First-principles data

| formula | symmetry | case | theory | remark | ΔE_sub [eV] |
|---|---|---|---|---|---|
| ordered Cd0.5Zn0.5S | Cm, no. 8 | point defect Hg_Cd (site 1 of 2), on 1 of 8 sublattice sites | LDA | doubtful: it includes the strain energy of another functional's geometry | 0.81 |